DFT results

Formula, Space group, Theory, Total magnetic moment per atom [μB per atom]
Tl2MnGeTe4, I-42m, r²SCAN, 0.00
CsCrSe2, Fd-3m, GGA-PBE, 0.75
V₃BC, #11, r²SCAN, 0.00
PdCsO₂, #63, r²SCAN, 0.25
RbVWCl6, Cm, r²SCAN+U+rVV10, 0.67
rhodium vanadate, #113, r²SCAN+rVV10, 0.00
Pd₂CuF₆, #14, r²SCAN, 0.00
AcB₂Cl, #139, r²SCAN+rVV10, 0.00